Calculated properties

[r2SCAN+rVV10] rhombohedral Hf2MgN2Se2 in #166: net magnetic moment = 0.00 μB/atom
[r2SCAN meta-GGA] hexagonal Co6Ge6Sc in #191 (remark: the magnetic order is undecided): net magnetic moment = 0.00 μB/atom
[r2SCAN+rVV10] monoclinic CsO4RbSc2 in #7: net magnetic moment = 0.00 μB/atom
[r2SCAN meta-GGA] tetragonal BaBeTe2 in #122: net magnetic moment = 0.00 μB/atom